MoPt3 in No. 194 by optB88-vdW (remark: doubtful: it includes the strain energy of another functional's geometry) -> formation energy from the elements -0.24 eV atom⁻¹
Ba4Ag2O in No. 11, (010) surface plane, 11.7 Å thick film by SevenNet-0 (machine-learned potential) -> γ_surf 0.08 J/m^2
Sc5Bi3S in No. 193 by MACE-MPA-0 (machine-learned potential) -> formation energy from the elements -0.94 eV atom⁻¹
orthorhombic tungsten diphosphide, aluminum-on-tungsten substitution (AlW), on 1 of 12 sublattice sites by TM (remark: doubtful: it includes the strain energy of another functional's geometry) -> ΔE_sub 2.04 eV
Sn2BiTaO6 in R3, Ga substituting for Sn (site 2 of 2), 1 in 8 by r²SCAN+rVV10 -> net spin magnetization integrated over the cell 1 Bohr magnetons, highest spin magnetic moment among all atomic sites 0.158 Bohr magnetons
ScZr5N6 in No. 12, tin-on-zirconium substitution (SnZr) (site 3 of 3), on 1 of 15 sublattice sites by HSE -> mean density of states in a window of roughly ±0.4 eV centred on EF 0.236 states/eV per atom
Hg3Zn3SeTe5 in No. 6, neutral mercury vacancy defect (VHg) (site 2 of 3), 24-atom supercell, referenced to the pure elements by optB88-vdW (remark: doubtful: it includes the strain energy of another functional's geometry) -> formation energy 0.68 eV
Cs2AuCdO in No. 2, neutral cadmium vacancy defect (VCd), 30 atoms/cell by r²SCAN -> average outward displacement of the defect's nearest neighbors 0.455 angstrom, largest displacement of a host atom 0.501 angstrom